Calculated properties

| compound | space group | case | functional | remark | result |
|---|---|---|---|---|---|
| CoSi2 | Fm-3m | free-standing (111) nanofilm (thickness 1.84 nm), 18 atomic layers, both faces Si-terminated and cut 0.77 Å above the next Co layer, with 8.2 N atoms/nm² adsorbed in an ordered layer on the top face | r²SCAN | the adsorbed layer is unstable against desorbing as molecules | height of N above the film's highest atom 0.42 Å; shortest distance from adsorbed N to Si 1.77 Å; shortest distance from adsorbed N to Co 1.91 Å |
| Ta | Im-3m | free-standing 1.17 nm thick (110) film, 5 atomic layers, with 6.5 N atoms/nm² adsorbed in an ordered layer on the top face | r²SCAN | - | height of N above the film's highest atom 0.80 Å; shortest distance from adsorbed N to Ta 1.98 Å |
| Mo | Im-3m | free-standing (100) nanofilm (thickness 0.63 nm), 4 atomic layers, with 10.1 N atoms/nm² adsorbed in an ordered layer on the top face | r²SCAN | magnetic here, unlike the bulk, perhaps spuriously | height of N above the film's highest atom 0.27 Å; shortest distance from adsorbed N to Mo 2.03 Å |
| RuAl | Pm-3m | free-standing (100) nanofilm (thickness 0.75 nm), 5 atomic layers, both faces Al-terminated, with 5.6 N atoms/nm² adsorbed in an ordered layer on the top face | r²SCAN | the adsorbed layer is unstable against desorbing as molecules | height of N above the film's highest atom 0.56 Å; shortest distance from adsorbed N to Ru 2.17 Å; shortest distance from adsorbed N to Al 2.18 Å |
| Cu | Fm-3m | free-standing 0.76 nm thick (110) film, 6 atomic layers, with 5.5 N atoms/nm² adsorbed in an ordered layer on the top face | r²SCAN | the adsorbed layer is unstable against desorbing as molecules | height of N above the film's highest atom 0.26 Å; shortest distance from adsorbed N to Cu 1.85 Å |
| Rh | Fm-3m | free-standing (100) nanofilm (thickness 0.76 nm), 4 atomic layers, with 6.9 N atoms/nm² adsorbed in an ordered layer on the top face | r²SCAN | - | height of N above the film's highest atom 0.67 Å; shortest distance from adsorbed N to Rh 2.02 Å |
| TiN | Fm-3m | free-standing 0.64 nm thick (100) film, 3 atomic layers, with 5.6 N atoms/nm² adsorbed in an ordered layer on the top face | r²SCAN | the adsorbed layer is unstable against desorbing as molecules | height of N above the film's highest atom 1.01 Å; shortest distance from adsorbed N to N 1.40 Å |
| NiAl | Pm-3m | free-standing (111) nanofilm (thickness 0.74 nm), 9 atomic layers, both faces Al-terminated, with 7.1 N atoms/nm² adsorbed in an ordered layer on the top face | r²SCAN | - | height of N above the film's highest atom 0.20 Å; shortest distance from adsorbed N to Ni 1.90 Å; shortest distance from adsorbed N to Al 2.01 Å |